## rutile titanium(IV) oxide (#136), W substituting for Ti, charge 0, spin 1, about Cs symmetry, nucleus: Ti with 6 O at 1.93 to 2.00 Å, 3.56 Å from the atom with the most spin
hybrid DFT (HSE06) results
remark: not checked against measurements
e²qQ/h of ⁴⁷Ti: -9.75 MHz
nuclear quadrupole coupling asymmetry η: 0.70